{"compound": "ordered Ba1.5Sr0.5MgSi2O7", "space_group": "Cm", "method": "r2SCAN meta-GGA", "mean electron effective mass [electron masses]": 0.48}
{"compound": "La8NSe4S3", "space_group": "R-3m", "method": "r²SCAN+rVV10", "volume [Å³ per atom]": 25.8}
{"compound": "Ir2AuB2", "space_group": "I4/mmm", "system": "Ir-193 Mossbauer data", "method": "r2SCAN meta-GGA", "isomer shift against Ir metal (Ir) [mm/s]": -0.01}
{"compound": "PdPt", "space_group": "Pmmn", "method": "r2SCAN meta-GGA", "formation energy [eV per atom]": -0.03}
{"compound": "ordered Cs0.5Li3.5P2O7", "space_group": "P-1", "method": "HSE06 hybrid DFT", "calculated least direct gap [eV]": 7.27, "calculated band gap with spin-orbit coupling [eV]": 7.27}
{"compound": "NaLi2CeSb2", "space_group": "P-3m1", "method": "r2SCAN meta-GGA", "electrons per atom (filled shells, Ce 5d)": 1.9, "electrons per atom (filled shells, Ce 4f)": 1.2, "band centre from the valence band top (filled shells, Ce 4f) [eV]": -0.12, "electrons per atom (filled shells, Sb 5s)": 1.6, "band centre from the valence band top (filled shells, Sb 5s) [eV]": -8.62, "electrons per atom (filled shells, Sb 5p)": 4.3}
{"compound": "ordered Ba1.5Ca0.5Ge", "space_group": "Ibam", "method": "r²SCAN + spin-orbit coupling", "r2SCAN gap with the coupling [eV]": 0.16}
{"compound": "Fr2Ag2ZrSe4", "space_group": "C222", "method": "r²SCAN+rVV10", "hole mass (along a) [m_e]": 0.63, "hole mass (along c) [m_e]": 0.70, "hole mass (along b) [m_e]": 12}
{"compound": "ordered LaPt2Sn0.5Ge1.5", "space_group": "P-4m2", "method": "r2SCAN meta-GGA", "states at the Fermi level [per eV per atom]": 0.60}
{"compound": "Pd3Pt2Bi2", "space_group": "C2/m", "method": "r2SCAN meta-GGA", "colour CIELAB (L*)": 81, "colour CIELAB (a*)": 1, "colour CIELAB (b*)": 4, "colour CIELAB (C*)": 4}
{"compound": "ZrRu4Sn3", "space_group": "I4/mmm", "method": "r2SCAN meta-GGA", "field gradient Vzz (Zr) [×10²¹ V/m²]": -0.35, "field gradient's asymmetry (Zr)": 0.00, "quadrupole coupling size (Zr) [MHz]": 1.51, "highest NQR line (Zr) [MHz]": 0.452, "field gradient Vzz (Ru) [×10²¹ V/m²]": 0.91, "field gradient's asymmetry (Ru)": 0.46}
{"compound": "Mg5Rh6Si", "space_group": "Cmmm", "method": "r2SCAN meta-GGA", "formation energy [eV per atom]": -0.63}
{"compound": "Ba2Pd(PO4)2", "space_group": "C2/m", "method": "r2SCAN meta-GGA", "shear modulus [GPa]": 25.2, "Young's modulus [GPa]": 67.2, "Poisson ratio": 0.33, "density [g/cm³]": 4.46, "hydrostatic bulk modulus [GPa]": 65.0, "universal anisotropy index": 2.0}
{"compound": "Sr2Rh5InSi2", "space_group": "P4/mbm", "method": "r2SCAN meta-GGA", "remark": "metallic, and in good metals electrons carry most of the heat", "bulk over shear modulus": 3.67, "longitudinal sound speed [km/s]": 4.43, "transverse sound speed [km/s]": 1.98, "mean sound speed [km/s]": 2.23, "Debye temperature [K]": 256, "minimum lattice thermal conductivity [W/(m K)]": 0.69}
{"compound": "Pd2Pt3Cu4", "space_group": "C2/m", "method": "r2SCAN meta-GGA", "mean Bader charge (Pd) [e]": -0.10, "mean Bader charge (Pt) [e]": -0.40, "mean Bader charge (Cu) [e]": 0.35}
{"compound": "SrPO3F", "space_group": "P21/c", "method": "r2SCAN meta-GGA", "elastic constant (C11) [GPa]": 119, "elastic constant (C12) [GPa]": 32.1, "elastic constant (C13) [GPa]": 24.2, "elastic constant (C22) [GPa]": 151, "elastic constant (C23) [GPa]": 37.0, "elastic constant (C33) [GPa]": 98.2}